First-principles data

* aluminum arsenide, defect pair of a Be substitutional on Al and H at an interstitial site, charge state 0, C_3v symmetry: DFT-r2SCAN d(H–As) at the defect (64-atom host supercell, 1 k-point) 1.526 angstrom, d(Be–H) at the defect (64-atom host supercell, 1 k-point) 1.783 angstrom, total spin magnetic moment 0 μ_B
* CuAu-I ordered InGaAs2 (#115), defect pair of a Zn substitutional on Ga and H at an interstitial site, In/Ga ordered on alternating (001) planes (real alloy mostly random), charge state 0, Cs symmetry: RPBE at r²SCAN's lattice d(H–As) at the defect (64-atom host supercell, 1 k-point) 1.541 angstrom